Simulation summary

Calculations on ferroelectric t-PbZr0.5Ti0.5O3(001) (P4mm) between (001)-oriented palladium plates with no voltage across them (16 cation planes thick, ending in (Zr,Ti)O2 below and PbO above, ordered alloy, fcc Pd strained to fit the film, single domain, polarized away from the top interface) with r²SCAN+rVV10 (remark: not checked against measurements) yield a bulk ⟨Δz⟩ (mean out-of-plane polar cation–anion offset) of 0.42 angstrom. Calculations on a shorted capacitor of polar (Pca21) Hf0.5Zr0.5O2 (001) on Ti-ended TiN(111) and under Nb-ended NbN(111) (8 cation planes thick, ordered alloy, rock-salt TiN and rock-salt NbN strained to fit the film, abrupt single-domain model, polarization counted from cubic fluorite, polarized away from the top interface) with r²SCAN+rVV10 (remark: not checked against measurements; the film became distorted at an interface) yield a bulk ⟨Δz⟩ (mean out-of-plane polar cation–anion offset) of 0.29 angstrom.